Simulation summary

Compound	Symmetry	System	Theory	Remark	Result	observed
Li2CrBr4	C2/m	+0.8% biaxial strain in the (010) plane	r2SCAN	-	directionally averaged hole effective mass (harmonic mean) 3.391 m_e; maximum atom-resolved spin moment 3.786 μ_B; E(ε) − E(0) 0.292 meV atom⁻¹; average in-plane normal stress (+ tensile, − compressive) 0.282 GPa	-
Rb2KNaCu2P2	Pm, monoclinic	-	PBEsol	-	directionally averaged hole effective mass (harmonic mean) 1.755 m_e	-
ordered Mg0.75Cd0.25F2	Cmmm, orthorhombic	biaxially strained by +1.5% in the (100) plane	r2SCAN	doubtful	directionally averaged hole effective mass (harmonic mean) 1.626 m_e	-
corundum-type indium(III) oxide	-	uniaxially strained by -4.5% along [1-100], zero transverse strain	EV93	doubtful	directionally averaged hole effective mass (harmonic mean) 1.367 m_e	-
Sr2Y2O5	P4/mmm	-	HISS	doubtful	directionally averaged hole effective mass (harmonic mean) 1.225 m_e	-
ordered Mo0.75W0.25O3	Cm, monoclinic	biaxially strained by +3% in the (001) plane	LDA	doubtful	directionally averaged hole effective mass (harmonic mean) 1.856 m_e	-
calcium scandate	Fd-3m, cubic	-	r2SCAN	-	directionally averaged hole effective mass (harmonic mean) 1.573 m_e; GH 51.94 GPa; Young's modulus (Voigt–Reuss–Hill average) 139.2 GPa; elastic stiffness c11 183.9 GPa; elastic stiffness c12 126.4 GPa	-
Na2Li2SrP2	R-3m, rhombohedral	-	PBEsol	doubtful	directionally averaged hole effective mass (harmonic mean) 0.403 m_e	-
double perovskite Cs2AgAuCl6	I4/mmm, tetragonal	+2.4% axial strain in the [001] direction	optB88-vdW	-	directionally averaged hole effective mass (harmonic mean) 0.368 m_e	-
Ba3OS2	P-3m1	P3m1 order with 17% unlike pairs	r2SCAN+D3(BJ)-ATM	-	directionally averaged hole effective mass (harmonic mean) 0.786 m_e; highest zone-center phonon frequency of the computed cell 324.8 cm^-1; E − E(P-3m1 order, 33% unlike pairs) -1.147 meV atom⁻¹	-
BeZnSi2As4	C2, monoclinic	-	PBEsol	-	directionally averaged hole effective mass (harmonic mean) 0.211 m_e; total energy with respect to the I-4-ordered phase 0.283 meV atom⁻¹	-
KInP2S7	C2, monoclinic	pressurized to 2 GPa	r2SCAN	doubtful	directionally averaged hole effective mass (harmonic mean) 1.261 m_e	-
MoS3	Pnma	+2.4% biaxial strain in the (001) plane, other dimensions held	r2SCAN+rVV10	-	directionally averaged hole effective mass (harmonic mean) 1.254 m_e; E(ε) − E(0) 5.018 meV atom⁻¹; average in-plane normal stress (+ tensile, − compressive) 1.480 GPa	-
LuBiC3N6	R3, rhombohedral	biaxially strained by -1% in the (0001) plane	HLE16	doubtful	directionally averaged hole effective mass (harmonic mean) 2.555 m_e	-
C2I4O2Pt2	C2/c, monoclinic	pressurized to 4 GPa	rVV10	-	directionally averaged hole effective mass (harmonic mean) 1.458 m_e	-
CdAl4Sb4Se	R3m, rhombohedral	+1.2% axial strain in the [11-20] direction	r2SCAN	-	directionally averaged hole effective mass (harmonic mean) 0.227 m_e; E(ε) − E(0) 0.981 meV atom⁻¹; uniaxial stress (+ tensile, − compressive) 0.906 GPa	-
6H-zinc sulphide	-	-1.5% axial strain in the [11-20] direction	HSE06	-	directionally averaged hole effective mass (harmonic mean) 0.493 m_e	unstrained ZnS (phase not stated): hole mass 0.59 m_e
SnGe3Se2Te2	R3m	-2.25% uniaxial strain along [1-100], other dimensions held	rev-vdW-DF2	doubtful: the gap is so narrow that the bands may be inverted	directionally averaged hole effective mass (harmonic mean) 0.161 m_e	-
C16H6Cl2N4	P21/c, monoclinic	pressurized to 2 GPa	rVV10	-	directionally averaged hole effective mass (harmonic mean) 2.115 m_e	-
C30H20OS	P-1, triclinic	-	TM	doubtful	directionally averaged hole effective mass (harmonic mean) 3.143 m_e	-
Na2SiMoN4	I-4, tetragonal	-	HSE06	doubtful	directionally averaged hole effective mass (harmonic mean) 1.942 m_e	-
C6H6O7	P212121, orthorhombic	pressurized to 2 GPa	TASK	-	directionally averaged hole effective mass (harmonic mean) 8.381 m_e	-
3R-silver indium oxide	-	biaxially strained by -3% in the (11-20) plane	HSE06	doubtful	directionally averaged hole effective mass (harmonic mean) 0.810 m_e	-
C2ZnN2Se2	P21/c	-	r2SCAN+D3(BJ)-ATM	-	directionally averaged hole effective mass (harmonic mean) 1.724 m_e	-